DFT results

Sc3In2N5 (space group C2/m), (100) surface, 18.4 Å film / r2SCAN / E_surf: 2.6 J/m^2
MoTi (space group Cmmm, no. 65), (010) surface, slab thickness = 9.2 Å / revPBE / E_surf: 2.2 J/m^2
ordered Zr0.5Ti0.5Si2 (space group P2/c, no. 13), (001) surface, slab thickness = 6.4 Å / PET-MAD-S 1.6 (machine-learned potential) / E_surf: 2.0 J/m^2
Mg4PdZn (space group C2/m, no. 12), (100) surface, slab thickness = 5.1 Å / PBE / E_surf: 0.7 J/m^2
MoCo (space group P4/mmm), (101) surface, 17.0 Å film / PBE (remark: doubtful: it includes the strain energy of another functional's geometry) / E_surf: 2.6 J/m^2
CGeSi6 (space group P3m1, no. 156), (11-20) surface, slab thickness = 3.7 Å / PBE / E_surf: 0.6 J/m^2
cubic gallium nitride, (110) surface, slab thickness = 6.4 Å / r2SCAN (remark: doubtful: it includes the strain energy of another functional's geometry) / E_surf: 2.0 J/m^2
Al2AsGaP2 (space group Imm2, no. 44), (010) surface, slab thickness = 17.6 Å / PBEsol / E_surf: 1.0 J/m^2
TeSe (space group P4/mmm), (001) surface, 9.4 Å film / PBEsol / E_surf: 0.2 J/m^2
GeSiW (space group I4mm, no. 107), (110) surface, slab thickness = 9.3 Å / PBE / E_surf: 1.9 J/m^2
dihafnium sulfide (Hf2S) (space group P63/mmc, no. 194), (10-10) surface, slab thickness = 5.8 Å / PBEsol / E_surf: 2.2 J/m^2
AlAs2Sc (space group R-3m, no. 166), (11-20) surface, slab thickness = 7.6 Å / PBE / E_surf: 0.8 J/m^2
ScGaZnO4 (space group R3m), (11-20) surface, 8.2 Å film / LDA+U (remark: doubtful: it includes the strain energy of another functional's geometry) / E_surf: 1.4 J/m^2
ordered In0.2Ga0.8Sb (space group R3m, no. 160), (11-20) surface, slab thickness = 4.4 Å / PET-OMat-S (machine-learned potential) / E_surf: 0.3 J/m^2
AlGaPSb (space group P3m1, no. 156), (11-20) surface, slab thickness = 4.1 Å / LDA (remark: doubtful: it includes the strain energy of another functional's geometry) / E_surf: 0.5 J/m^2
CoCu2 (space group C2/m), (110) surface, 4.7 Å film / r2SCAN (remark: doubtful: it includes the strain energy of another functional's geometry) / E_surf: 2.1 J/m^2